Calculated properties

r²SCAN+rVV10 gives NO₂F (P2₁/c, #14) a shortest N–O distance of 1.17 angstrom and a shortest N–F distance of 1.50 angstrom.

r2SCAN predicts that Cs₂AgP₂O₇ (Cc, #9) has an average Bader charge of Cs of 0.91 e, an average Bader charge of Ag of 1.05 e, an average Bader charge of P of 3.84 e and an average Bader charge of O of -1.51 e.

r2SCAN predicts that CsGdCr₂O₈ (cesium gadolinium chromium oxide) (P-3m1, #164) has an average electron effective mass of 2.20 m0.

r²SCAN+rVV10 gives TbErGeBr₂ (P3m1, #156) a volume of 28.3 Å³/atom.